Crystal, Case, Theory, Remark, Result
an isolated pair of neutral S and V atoms, "lowest electronic state found, head-on collision, by centre-of-mass energy", scalar-relativistic MP2, not checked against measurements, closest-approach distance at 3000 eV 0.3018 Å
"V–Bi pair (neutral atoms, isolated)", "lowest-energy state found, separate α and β spatial orbitals", scalar-relativistic r2SCAN, -, number of spin-up minus spin-down electrons with the atoms 0.3 Å apart 2; number of spin-up minus spin-down electrons with the atoms 0.35 Å apart 0.00; number of spin-up minus spin-down electrons with the atoms 0.4 Å apart 0.00; number of spin-up minus spin-down electrons with the atoms 0.45 Å apart 0.00; number of spin-up minus spin-down electrons with the atoms 0.6 Å apart 0.00; number of spin-up minus spin-down electrons with the atoms 0.7 Å apart 0.00